{"formula": "8-µm-thick zinc-blende GaN drift layer with a doping concentration of 2×10¹⁵ cm⁻³", "xc": "PBEsol", "energy above the binaries [meV per atom]": 6.5}
{"formula": "CsTlF2", "sg": "No. 59", "case": "(102) facet", "xc": "r2SCAN+rVV10", "surface energy [J/m2]": 0.3}
{"formula": "Si-doped GaAs (1×10¹³ cm⁻³) under +0.3% strain", "xc": "VASP (PBEsol)", "binding energy [meV]": 22.6, "rms radius [nm]": 4.32, "freeze-out temperature [K]": 30.9}
{"formula": "NbSeS", "sg": "R3m", "case": "no spin", "xc": "PBE", "density [g/cm³]": 4.91, "cohesive energy [eV/atom]": 5.19, "states at Fermi level [per eV per atom]": 1.00}
{"formula": "MgPdPt", "sg": "No. 62", "xc": "r2SCAN", "magnetic moment [μB/atom]": 0.0}
{"formula": "KYF4", "sg": "P4/mmm", "xc": "r2SCAN", "magnetic moment [μB/atom]": 0.0}
{"formula": "CrB-type LaGa", "xc": "r2SCAN", "elongation of the equilibrium shape": 1.08, "flatness of the equilibrium shape": 1.45, "share of the equilibrium shape on its main form of face [%]": 44, "mean surface energy of the equilibrium shape [J/m²]": 0.77, "formation energy of a 5 nm particle [eV per atom]": -0.506, "sphericity of the equilibrium shape": 0.87}
{"formula": "Tl in Cu at 400 °C and −0.5 GPa", "xc": "Our DFT code (LDA)", "remark": "positive pressure is hydrostatic tension", "solute's relaxation volume [Å³]": 11.8, "attempt frequency [THz]": 2.20, "activation energy of the solute's diffusion [eV]": 1.76, "log10 of the solute's D in cm²/s": -15.20}
{"formula": "Zr3Hg2H4", "sg": "No. 139", "xc": "r2SCAN+rVV10", "bulk modulus [GPa]": 116, "shear modulus [GPa]": 36, "Young's modulus [GPa]": 99}
{"formula": "Ba2Ru3ZnP4", "sg": "P42/mcm", "xc": "r2SCAN+rVV10", "density [g/cm³]": 6.40, "energy above competing phases [meV/atom]": 138, "cohesive energy [eV/atom]": 4.92, "states at Fermi level [per eV per atom]": 0.50}
{"formula": "Ag2RhO2", "sg": "No. 164", "xc": "r2SCAN", "volume [Å³/atom]": 14}
{"formula": "K2ZnH4 (potassium tetrahydridozincate)", "sg": "No. 70", "xc": "r2SCAN+rVV10", "calculated band gap [eV]": 3.9}